First-principles data

crystal & space group & case & theory & remark & result \\
\hline
wolframite InTaO4 & P2/c & - & r²SCAN & - & shortest center-to-vertex distance in the In coordination polyhedron 2.132 Å; maximum first-shell bond length around indium 2.234 Å \\
In2Se5 & Cc, #9 & - & r2SCAN+D3(BJ) & - & shortest center-to-vertex distance in the In coordination polyhedron 2.546 Å; maximum first-shell bond length around indium 2.738 Å \\
InV2O6 & C2/m, #12 & - & r²SCAN & - & shortest center-to-vertex distance in the In coordination polyhedron 2.156 Å; maximum first-shell bond length around indium 2.218 Å \\
AlIn2TeSe2 & Cm, #8 & - & HSE06+D3 & - & shortest center-to-vertex distance in the In coordination polyhedron 2.618 Å; maximum first-shell bond length around indium 2.807 Å \\
In5AlP6 & Pm & - & HSE & - & shortest center-to-vertex distance in the In coordination polyhedron 2.526 Å; maximum first-shell bond length around indium 2.590 Å \\
Pd4AuIn & C2/m & - & r²SCAN & - & shortest center-to-vertex distance in the In coordination polyhedron 2.813 Å; maximum first-shell bond length around indium 2.887 Å \\
InSbF6 & C2/m, #12 & - & HSE & doubtful: the cell may not be fully relaxed & shortest center-to-vertex distance in the In coordination polyhedron 2.089 Å; maximum first-shell bond length around indium 2.090 Å \\
AlIn3NAs3 & P3m1, #156 & (0001)-plane biaxial strain: +2.4% & r²SCAN & doubtful: the k-mesh, or the interpolation on it, may be too coarse & shortest center-to-vertex distance in the In coordination polyhedron 2.164 Å \\